Q: What does DD-PBE0 give for interstitial H in amorphous In-Sn-Zn oxide (In:Sn:Zn = 3:1:2) (remark: a learned potential made the glass; not checked against measurements)?
A: The standard deviation across samples of the (+1/-1) charge transition level, using the most stable site for each charge state (hydride only for charge -1) is 0.08 eV.